PtAu5 in P2/m / DFT (r2SCAN) (remark: doubtful: it includes the strain energy of another functional's geometry) / ΔHf: 0.0 eV/atom
UAsSe in P4/nmm / N12 / electronic density of states near the Fermi level (within about 0.2 eV): 1.712 states/eV per atom / spin polarisation of the electronic states near the Fermi level: 85.57 % / max. atomic spin moment ms: 2.325 μB [experiment: ordered moment = 1.5 μB (ZrSiS type, for U)]
S5 Sn3 Te1 in P3m1 / optB88-vdW / electronic density of states near the Fermi level (within about 0.2 eV): 0.183 states/eV per atom
PbTaO3 in Pm-3m / SevenNet-0 (machine-learned potential) / Hill shear modulus: 57.93 GPa / polycrystalline Young's modulus (Hill): 157.1 GPa / frequency of the highest optical mode at Γ in the computed cell: 696.7 cm-1 / VRH Poisson's ratio: 0.356 / aggregate compressional wave velocity VP: 4.950 km s⁻¹ / polycrystalline shear wave velocity: 2.340 km s⁻¹
Bi1 S1 Se1 Sr1 in R3m / PET-OMat-S (machine-learned potential) / volume: 29 Å^3/atom
Cu1 In1 O6 Sn2 in R3, ε_[11-20] = +1%, uniaxial / DFT (r2SCAN) / unit-cell parameter a: 5.402 Å / c lattice constant: 14.69 Å / density: 6.821 g/cm3 / mean NN distance: 2.049 Å / minimum distance from In to its nearest neighbors: 2.137 Å / longest In–X distance (X = first-shell neighbor): 2.293 Å
K1 Rb1 Te1 Zn1 in F-43m / hybrid DFT (HSE06) (remark: without LO-TO splitting) / highest optical phonon frequency at Γ: 98 cm-1
Cl4 F1 Fe1 K2 in P4/mmm / PBEsol+DMFT (remark: not the ground state) / max. long-lived d moment (PM state): 4.769 μB / maximum short-time (τ = 0) d-shell moment: 4.790 μB
Ti2TaMoRh2 in P4mm, on the lattice of Ti2TaMoCu2 / hybrid DFT (HSE06) / calculated E_gap: 0.0 eV
As2 Nb3 P2 Ta1 in Cm, +1.5% (001) biaxial strain / DFT (PBEsol) / E_strained − E_unstrained: 5.964 meV per atom / average in-plane stress (tensile positive): 4.162 GPa
Ru2Si3 in P-3m1 / AM05 / electronic density of states near the Fermi level (within about 0.2 eV): 0.513 states/eV per atom
Ir1 O10 Si4 in P4/ncc / r2SCAN+rVV10 / net magnetization: 0.2 μB per atom
O9 Pb3 Sr1 Ta2 in P-3m1 / hybrid DFT (HSE06) / calculated E_gap: 3.8 eV
Mn2 Se4 Sn1 in I-42m / DFT (PBEsol) (remark: without LO-TO splitting) / highest optical phonon frequency at Γ: 245 cm-1
C48H20Cl4 in P-1, at 2 GPa / rVV10 / lowest zone-centre optic mode frequency (negative when imaginary): 44.71 cm-1
CaSnTeO6 in P312, +3% uniaxial strain along [1-100] / RS-DDH / calculated minimum direct energy gap: 5.745 eV